We ran optB88-vdW on NbRu₅Si₄ (110) (P4/mmm) (4.1 Å thick) (remark: doubtful: it includes the strain energy of another functional's geometry) and found that its E_surf is 2.03 J m⁻².